DFT results

NbZrN2 [P-6m2]; PBEsol; density: 7.970 g/cm3; average nearest-neighbor distance: 2.215 angstrom; cell length a: 3.042 angstrom; unit cell dimension c: 5.516 angstrom; avg. NN distance at the Nb site (6 neighbors): 2.197 angstrom
rock-salt SrS [Fm-3m], at 8 GPa; PET-OMat-S (machine-learned potential); average lattice thermal conductivity at 300 K: 26.50 W/(m K); κl,avg (300 K, no isotope scattering): 26.98 W/(m K)